{"formula": "O at a subsurface interstitial site of Si-terminated tetragonal MoSi2(112)", "case": "most favorable subsurface site in the top 2.15 Å for the most weakly adsorbed atom at a coverage of 9.7 O atoms per nm² (8 per supercell), the rest left on the surface", "xc": "r2SCAN+rVV10 on rescaled rev-vdW-DF2 geometries", "remark": "the same calculation in rev-vdW-DF2 missed its lab check on pure metals; the layer reconstructs the surface, and other reconstructions may be lower; a whole plane shifted sideways, so it may depend on the slab's size; metastable, as a structure with a displaced host atom lies over 1 eV lower; reference state: metastable, as a structure with another adatom moved lies lower", "energy difference ΔE with respect to O at the surface adsorption site [eV]": 1.10}
{"formula": "Hf", "sg": "P63/mmc", "case": "Fe migration by the interstitial mechanism", "xc": "PBEsol on r2SCAN geometries", "remark": "not checked against measurements", "dissolution energy of Fe at the rate-limiting saddle point (reference: bulk iron) [eV]": 1.59}
{"formula": "amorphous In-Ga-Zn oxide (In:Ga:Zn = 5:1:6)", "case": "Zn atom (neighbours O at 1.95, 2.07 and 2.17 Å; H at 1.65 Å; nearest metal Zn at 2.80 Å; 1.65 Å from the defect) at an O vacancy with one H 2.7 Å away (charge 0; as H on metal; the missing O was bonded to 1 In and 3 Zn; the metals nearest to the vacant site are Zn at 1.9 Å, Zn at 2.0 Å, In at 2.2 Å, Zn at 2.2 Å and Zn at 3.1 Å)", "xc": "LAK on r2SCAN geometries", "remark": "not checked against measurements; a learned potential made the glass; it may ionize in a larger cell; the isotropic part lacks core polarization; this form is never the stable one in HSE06", "isotropic ⁶⁷Zn hyperfine coupling constant [MHz]": 113, "smallest-magnitude principal value of the ⁶⁷Zn hyperfine tensor [MHz]": 104, "principal ⁶⁷Zn HFCC (middle in magnitude) [MHz]": 105, "principal value of A(⁶⁷Zn) with the largest magnitude [MHz]": 128}
{"formula": "bare Ru(0001)", "case": "band of the in-plane vibration of H bonded to three Ru (the lower in wavenumber of 2 such; 2 modes per cell) at the reacting site after the step SiH2* → SiH* + H* (earlier: SiH4 dissociates at its bond to H, then the fragment gives H to the face), 1.0 nm² cell", "xc": "rev-vdW-DF2", "remark": "not checked against measurements; one H had left the Si atom beforehand, which the equation doesn't show; the product may have lower forms", "out-of-plane IR intensity per cell [km/mol]": 0.0}
{"formula": "In-Zn-O in the amorphous phase (In:Zn at. ratio 2:1)", "case": "O atom (bonded to 1 In and 3 Zn at 1.92 to 2.14 Å), undefected host, quenched structure no. 6", "xc": "HSE06 on r2SCAN geometries", "remark": "such values missed their lab check; a learned potential made the glass", "¹⁷O NMR quadrupolar coupling parameter C_Q [MHz]": 4.20}
{"formula": "amorphous In-Ga oxide (In:Ga = 2:1)", "case": "In atom (bonded to 7 O at 2.07 to 2.47 Å), defect-free, quenched sample 8", "xc": "HSE06 on r2SCAN geometries", "remark": "such values missed their lab check, which had only other elements; a learned potential made the glass; the sign means little, as η is near 1", "C_Q(¹¹⁵In) [MHz]": -261}
{"formula": "C54-TiSi2(111) surface step TiBr4(a) → TiBr3(a) + Br(a) (Si-terminated, 8.8 CH3/nm² preadsorbed)", "case": "surface cell area 1.36 nm²", "xc": "harmonic transition-state theory on optB88-vdW//rev-vdW-DF2", "remark": "the same calculation in rev-vdW-DF2 missed its lab check on clean surfaces' barriers; the surface itself rearranges; the layer rearranges into a higher form than its reference, and a lower one may exist; may include a further rebuilding of the surface; may be too fast, as any rise to the separated fragments isn't counted", "log10 of the forward rate constant in s⁻¹ at 200 °C": -4.8, "log10 of the forward rate constant in s⁻¹ at 300 °C": -1.9, "log10 of the forward rate constant in s⁻¹ at 400 °C": 0.1, "log10 of the reactive sticking coefficient at 300 °C, neglecting site blocking by the layer": -12.8}
{"formula": "antipolar Pbca phase of ZrO2 with Mg substituted on 6.25% of the cation sites and 3.12% of the O sites vacant for charge compensation", "case": "on a (111) polar-phase template at 0% epitaxial strain, in its own energetically favored orientation, one Zr30Mg2O62 quasirandom configuration", "xc": "HSE06 on r2SCAN+rVV10 geometries", "remark": "not checked against measurements", "computed energy band gap (counting any defect levels) [eV]": 5.24}
{"formula": "bare Cu2O(111)", "case": "surface O atom (bonded to 2 Cu, and to C of the adsorbate; 0.1 Å above the adsorbate-free surface's top heavy atom) beside intact adsorbed Mo(CO)6, coverage 0.81 per nm²", "xc": "r2SCAN on r2SCAN+rVV10 geometries", "remark": "another termination may be more stable; the surface is metastable, as it has a lower form; partly dissociated, with a bond stretched by over 18%; includes a rearrangement of the slab; a bond of the surface opens", "ground-state Bader charge of O [e]": -1.18}
{"formula": "bare GaAs(110)", "case": "etch step COF2(g) → COF (on 1 As) + F (on 1 Ga) (COF2 breaking its C-F bond), 1.35 nm² cell", "xc": "RPBE//r2SCAN+rVV10", "remark": "not checked against measurements; the path starts from an adduct; the saddle covers only a later part of the step; the saddle covers only part of the step", "ΔE‡_rev [eV]": 0.79}
{"formula": "amorphous Si28B6P4O75 (BPSG, 3 B : 2 P : 14 Si)", "case": "reaction Si-O + H2S → Si-SH + H-O of one molecule with one Si-O bond, at one 1.66 Å bond selected for a low transition-state energy, attacked Si coordinated by 4 O, leaving O by 1 P and 1 Si, Si–O–P angle 123°", "xc": "r2SCAN+rVV10", "remark": "barely checked against measurements; the glass is a bond-switching model; other bonds change too; probably about 0.2 eV too low, to judge by coupled cluster on molecules; includes a lasting rearrangement of the glass", "transition-state energy relative to the gas-phase molecule and pristine glass [eV]": 0.98}
{"formula": "amorphous In-Ga-Zn oxide (In:Ga:Zn = 2:3:1)", "case": "O atom (bonded to 2 In, 1 Ga and 1 Zn; 3.22 Å from the defect) at an O vacancy holding one H (charge +1; as H on metal; the missing O was bonded to 1 In and 2 Ga; nearest metals Ga at 1.6 Å, In at 2.5 Å, Ga at 2.8 Å, Ga at 2.8 Å and In at 3.2 Å)", "xc": "r2SCAN meta-GGA", "remark": "such values missed their lab check; a learned potential made the glass; includes a lasting rearrangement of the glass", "¹⁷O NMR quadrupolar coupling parameter C_Q [MHz]": 3.64, "electric field gradient asymmetry parameter": 0.61}